Simulation summary

| compound | space group | system | theory | remark | result |
|---|---|---|---|---|---|
| Ta<sub>2</sub>TiVC<sub>4</sub> | C2/m | uniaxial ε_[010] = +2.4%, ε<sub>⊥</sub> = 0 | PW91 | - | N(E) within ~0.2 eV of E<sub>F</sub> 0.430 states/eV per atom |
| WMoN<sub>2</sub> | P-3m1 | +2.25% [0001]/[1-100] shear strain | GGA-PBE | - | N(E) within ~0.2 eV of E<sub>F</sub> 0.456 states/eV per atom; mean magnitude of the group velocity on the Fermi surface 7.124 10⁵ m/s; E<sub>strained</sub> − E<sub>unstrained</sub> 4.455 meV/atom; τ 6.196 GPa |
| Fe | Fm-3m | - | r²SCAN | doubtful | N(E) within ~0.2 eV of E<sub>F</sub> 1.596 states/eV per atom; mean magnitude of the group velocity on the Fermi surface 3.790 10⁵ m/s |
| hexagonal MoP | - | under 10 GPa pressure | rSCAN | - | N(E) within ~0.2 eV of E<sub>F</sub> 0.350 states/eV per atom; mean magnitude of the group velocity on the Fermi surface 6.716 10⁵ m/s |